Computed values

## ruthenium (space group P63/mmc, hexagonal), solute element Co at the (0001)-oriented free surface, Co terrace adatom in the hcp position, close-packed type A step with a fourfold microfacet, unreconstructed (01-19) vicinal slab, step types alternating between A and B, terraces of mean width 10.5 Å, 8.1 Å of step length per Co atom
RPBE on rescaled PBEsol geometries results
magnetic moment on the Co atom: 1.7 Bohr magnetons